[HSE06+D3(BJ)] AgHSe [Aem2], +1% biaxial strain parallel to (100) (remark: doubtful: it relaxed to a cell whose proportions differ from the given one's by over 8%): theoretical min. direct gap = 2.563 eV, energy relative to the unstrained structure = 0.202 meV per atom, average in-plane stress (σxx + σyy)/2 (tensile > 0) = 0.160 GPa